Simulation summary

crystal  symmetry  functional  ⟨ε_2^inter⟩ (800–2500 nm)
LaPd₂SbAs  P4/nmm, #129  r²SCAN  34
Hf₃CuAu₂Al₃ intermetallic  P6̄2m, #189  r²SCAN  40
Cu₁₀GaAl₆ intermetallic  P3̄1m, #162  r²SCAN  34
Ba₂Rh₃ intermetallic  Cmce, #64  r²SCAN  34
Ag15AuIn4  P4/mmm  r²SCAN  34
Ca₃Cu₂Ge₃ (calcium copper germanide)  Cmcm, #63  r²SCAN  15
LaAuZn₂Ge (lanthanum gold zinc germanide)  I4mm, #107  r²SCAN  20
ScRuZn2  I4/mmm  r²SCAN  6.7
DyRhGe₂ (dysprosium rhodium germanide)  Immm, #71  r²SCAN  27
Y₃Au₄Al₄ intermetallic  Immm, #71  r²SCAN  28
SbAs2  C2/m  r²SCAN+rVV10  8.8
Ti₅C₄O  R3̄m, #166  r²SCAN  15
YZrGa3  Cmcm  r²SCAN  26
CaMgGa4  Immm  r²SCAN  23
La₂C (lanthanum carbide)  R3̄m, #166  r²SCAN+rVV10  18
HfRh₆Ge₄ (hafnium rhodium germanide)  P6̄m2, #187  r²SCAN  35
Sc₂ZnB₆ (scandium zinc boride)  Pbam, #55  r²SCAN  26
Y₂AuAl₆Ge₄ (yttrium gold aluminum germanide)  R3̄m, #166  r²SCAN  15
Mg₃MoPd₁₂ intermetallic  P4/mmm, #123  r²SCAN  61
CaLa2Pd2  P4/mbm  r²SCAN  36
TiCuZnGa intermetallic  Pmmm, #47  r²SCAN  34
Sc₃RhZn₃Ge₂ (scandium rhodium zinc germanide)  P6̄2m, #189  r²SCAN  30
SrAl₂Ge₂ (strontium aluminum germanide)  I4/mmm, #139  r²SCAN  5.3
Nb₂N₃ (niobium nitride)  Pnma, #62  r²SCAN  6.9